Simulation summary

Q: What does DFT-r2SCAN give for KBa7Ni9Ru3Zn4GeAs15 (Pmm2)?
A: The formation energy is -0.71 eV/atom.

Q: What does DFT-HSE06 give for Al4H6C3(BP4O16)(PO4) (P21)?
A: The formation energy is -2.11 eV/atom.

Task: estimate the r²SCAN+rVV10 result for GeAs2O7 (R-3c).
Answer: formation energy -1.44 eV/atom

Task: estimate the DFT-r2SCAN result for CuInTiS4 (Imma).
Answer: formation energy -0.98 eV/atom

Task: estimate the DFT-r2SCAN result for KCuZrTeSe2 (Pnma).
Answer: formation energy -1.20 eV/atom

Task: estimate the DFT-r2SCAN result for Cu21Mn3Si3O12(PO4)5 (P1).
Answer: formation energy -1.42 eV/atom

Task: estimate the DFT-r2SCAN result for Pt3Ge2 (Ibam).
Answer: formation energy -0.35 eV/atom

Task: estimate the DFT-PBEsol result for orthorhombic lutetium orthoaluminate.
Answer: formation energy -3.38 eV/atom